compound & space group & system & method & remark & ionization potential [eV] \\
\hline
BaAg₂CuV₂O₈(001) surface & P1̄, No. 2 & terminated by half a layer of Cu over O, O, Ag, O, V, O and Ba, from the bulk band edges & r2SCAN & - & 5.9 \\
weberite-type La3TaO7 & Cmcm & (001) surface, ending in 2 O over LaTa, from the bulk band edges & r2SCAN & - & 6.1 \\
Sr2CaBN3 & P4/mmm & (100) surface, ending in half a plane of Sr2N over CaBN2, from the bulk band edges & HSE06 & The ionisation energy lies outside the usual range, so it may be wrong & 1.6 \\
RuMo₂S₄(100) surface & P1̄, No. 2 & terminated by S over MoS, from the bulk band edges & r2SCAN & - & 5.3 \\
C₆H₃B₃F₉K₃(010) surface & P1̄, No. 2 & terminated by F over KHF, from the bulk band edges & r2SCAN+rVV10 & - & 6.5 \\
CuC2NH2Br & P-1 & (11-1) surface, ending in Cu over NH, from the bulk band edges & HSE06 & - & 5.7 \\
Ba₂BiInSe₅(100) surface & Cmc2₁, No. 36 & terminated by Ba₂BiInSe₅ over Ba₂BiInSe₅, from the bulk band edges & HSE06 & - & 5.1 \\
BiGa₂S₄(110) surface & P4/nnc, No. 126 & terminated by half a layer of Bi over S, from the bulk band edges & HSE06 & - & 5.9 \\
ZnFeF₄(010) surface & Cmmm, No. 65 & terminated by F over ZnFeF₂, from the bulk band edges & HSE06 & - & 5.9 \\
Sr3Al2As4 & C2/c & (110) surface, ending in Sr over As, from the bulk band edges & HSE06 & - & 3.4 \\
Nb₂S₉(011̄) surface & P1̄, No. 2 & terminated by 3 S over S, from the bulk band edges & r2SCAN+rVV10 & - & 5.2 \\
MgZnSn₂As₄(001) surface & I4̄, No. 82 & terminated by half a layer of As over ZnSn, from the bulk band edges & r2SCAN+rVV10 & - & 5.2 \\